Calculated properties

Within DFT (r2SCAN), La$_{3}$ZrIn$_{12}$ [P4/mmm] is found to have an unscreened Drude plasma energy of 4.54 eV, a smallest principal Drude plasma energy ħω_p of 4.12 eV, a lowest bulk plasmon energy of 12.03 eV, a plasmonic quality factor −ε$_{1}$/ε$_{2}$ at 633 nm of 0.55, a solar absorptivity of the opaque material of 31 % and a visible transmittance T$_{vis}$ at a film thickness of 10 nm of 20 %.
Rh2TiAl [I4/mmm] was studied in DFT (r2SCAN), where its unscreened Drude plasma energy equals 4.38 eV, its smallest principal Drude plasma energy ħω_p equals 1.60 eV, its lowest bulk plasmon energy equals 17.32 eV, its solar absorptivity of the opaque material equals 46 %, its visible transmittance T$_{vis}$ at a film thickness of 10 nm equals 21 % and its spectral width of the indefinite-permittivity range equals 1.07 eV.
Ba$_{2}$PtCu [P2$_{1}$/m] was studied in DFT (r2SCAN), where its unscreened Drude plasma energy equals 3.23 eV, its smallest principal Drude plasma energy ħω_p equals 2.68 eV, its lowest bulk plasmon energy equals 6.38 eV, its plasmonic quality factor −ε$_{1}$/ε$_{2}$ at 633 nm equals 0.08, its solar absorptivity of the opaque material equals 53 % and its visible transmittance T$_{vis}$ at a film thickness of 10 nm equals 42 %.
RhPd$_{3}$ [I4/mmm] was studied in DFT (r2SCAN), where its unscreened Drude plasma energy equals 6.18 eV, its smallest principal Drude plasma energy ħω_p equals 5.37 eV, its lowest bulk plasmon energy equals 8.01 eV, its plasmonic quality factor −ε$_{1}$/ε$_{2}$ at 633 nm equals 0.77, its solar absorptivity of the opaque material equals 24 % and its visible transmittance T$_{vis}$ at a film thickness of 10 nm equals 17 %.
Within DFT (r2SCAN), Y$_{2}$Co$_{2}$NiB$_{6}$ [Cmmm] is found to have an unscreened Drude plasma energy of 3.21 eV, a smallest principal Drude plasma energy ħω_p of 2.81 eV, a lowest bulk plasmon energy of 18.58 eV, a plasmonic quality factor −ε$_{1}$/ε$_{2}$ at 633 nm of 0.17, a solar absorptivity of the opaque material of 43 % and a visible transmittance T$_{vis}$ at a film thickness of 10 nm of 26 %.
PtAu$_{3}$Ga$_{2}$ [Cmc2$_{1}$] was studied in DFT (r2SCAN), where its unscreened Drude plasma energy equals 5.16 eV, its smallest principal Drude plasma energy ħω_p equals 4.85 eV, its plasmonic quality factor −ε$_{1}$/ε$_{2}$ at 633 nm equals 0.34, its solar absorptivity of the opaque material equals 31 %, its visible transmittance T$_{vis}$ at a film thickness of 10 nm equals 20 % and its spectral width of the indefinite-permittivity range equals 0.00 eV.
LaRh6GeSb3 [P-6m2] was studied in DFT (r2SCAN), where its unscreened Drude plasma energy equals 3.23 eV, its smallest principal Drude plasma energy ħω_p equals 3.10 eV, its lowest bulk plasmon energy equals 17.02 eV, its solar absorptivity of the opaque material equals 48 %, its visible transmittance T$_{vis}$ at a film thickness of 10 nm equals 19 % and its spectral width of the indefinite-permittivity range equals 0.00 eV.
Within DFT (r2SCAN), Sc4Ag2InGa [R-3m] is found to have an unscreened Drude plasma energy of 3.05 eV, a lowest bulk plasmon energy of 13.00 eV, a solar absorptivity of the opaque material of 50 %, a visible transmittance T$_{vis}$ at a film thickness of 10 nm of 33 %, a spectral width of the indefinite-permittivity range of 0.00 eV and an average interband ε₂ between 800 and 2500 nm of 26.
Sc3Pd2Ag [P4/mmm] was studied in DFT (r2SCAN), where its unscreened Drude plasma energy equals 5.80 eV, its smallest principal Drude plasma energy ħω_p equals 4.93 eV, its lowest bulk plasmon energy equals 11.60 eV, its plasmonic quality factor −ε$_{1}$/ε$_{2}$ at 633 nm equals 0.79, its solar absorptivity of the opaque material equals 38 % and its visible transmittance T$_{vis}$ at a film thickness of 10 nm equals 58 %.
BaMg$_{6}$Ge$_{2}$ [P4/mmm] was studied in DFT (r2SCAN), where its unscreened Drude plasma energy equals 4.52 eV, its smallest principal Drude plasma energy ħω_p equals 4.24 eV, its lowest bulk plasmon energy equals 11.77 eV, its plasmonic quality factor −ε$_{1}$/ε$_{2}$ at 633 nm equals 0.34, its solar absorptivity of the opaque material equals 36 % and its visible transmittance T$_{vis}$ at a film thickness of 10 nm equals 17 %.
Within DFT (r2SCAN), tetragonal NdCu₉Al₂ [I4₁/amd, #141] is found to have an unscreened Drude plasma energy of 4.34 eV, a lowest bulk plasmon energy of 12.68 eV, a plasmonic quality factor −ε$_{1}$/ε$_{2}$ at 633 nm of 1.3, a solar absorptivity of the opaque material of 25 %, a visible transmittance T$_{vis}$ at a film thickness of 10 nm of 37 % and a spectral width of the indefinite-permittivity range of 0.00 eV.
Within DFT (r2SCAN), Nb$_{2}$FeSi$_{3}$ [P6$_{3}$/mmc] is found to have an unscreened Drude plasma energy of 2.72 eV, a smallest principal Drude plasma energy ħω_p of 2.52 eV, a lowest bulk plasmon energy of 21.67 eV, a solar absorptivity of the opaque material of 45 %, a visible transmittance T$_{vis}$ at a film thickness of 10 nm of 16 % and a spectral width of the indefinite-permittivity range of 0.00 eV.
Au$_{2}$Zn$_{4}$Sn [P4$_{2}$/mnm] was studied in DFT (r2SCAN), where its unscreened Drude plasma energy equals 5.78 eV, its smallest principal Drude plasma energy ħω_p equals 5.67 eV, its lowest bulk plasmon energy equals 12.10 eV, its plasmonic quality factor −ε$_{1}$/ε$_{2}$ at 633 nm equals 1.1, its solar absorptivity of the opaque material equals 21 % and its visible transmittance T$_{vis}$ at a film thickness of 10 nm equals 17 %.
Within DFT (r2SCAN), Sr$_{2}$ZnGa$_{5}$ [Cmcm] is found to have an unscreened Drude plasma energy of 3.43 eV, a smallest principal Drude plasma energy ħω_p of 2.79 eV, a lowest bulk plasmon energy of 12.28 eV, a solar absorptivity of the opaque material of 43 %, a visible transmittance T$_{vis}$ at a film thickness of 10 nm of 18 % and a spectral width of the indefinite-permittivity range of 0.00 eV.
Pt$_{5}$ZnGe [P4/mmm] was studied in DFT (r2SCAN), where its unscreened Drude plasma energy equals 5.32 eV, its smallest principal Drude plasma energy ħω_p equals 4.93 eV, its lowest bulk plasmon energy equals 21.63 eV, its plasmonic quality factor −ε$_{1}$/ε$_{2}$ at 633 nm equals 0.14, its solar absorptivity of the opaque material equals 34 % and its visible transmittance T$_{vis}$ at a film thickness of 10 nm equals 16 %.
Within DFT (r2SCAN), ScNi$_{2}$In [P6$_{3}$/mmc] is found to have an unscreened Drude plasma energy of 4.48 eV, a smallest principal Drude plasma energy ħω_p of 4.16 eV, a lowest bulk plasmon energy of 12.98 eV, a plasmonic quality factor −ε$_{1}$/ε$_{2}$ at 633 nm of 0.33, a solar absorptivity of the opaque material of 41 % and a visible transmittance T$_{vis}$ at a film thickness of 10 nm of 40 %.